Calculated properties

DFT (PBE) run on Hf1 S1 Se1 (R3m), uniaxial strain ε = +2% along [11̄00] finished: volume = 25.1 Å³/atom
DFT-LDA run on As1 Cl3 (R3̄), at p = 1 GPa (remark: doubtful: it relaxed to a cell whose proportions differ from the given one's by over 8%) finished: volume = 23.5 Å³/atom
PET-OMAD-S+D3(BJ) (machine-learned potential) run on Mg2 O3 Zn1 (P3̄m1), biaxial ε∥ = +1.2%, (0001) plane finished: volume = 9.4 Å³/atom
SevenNet-l3i5 (machine-learned potential) run on CdTiH3F3 (Pmmm) (remark: doubtful: it relaxed to a cell whose proportions differ from the given one's by over 8%) finished: volume = 18.4 Å³/atom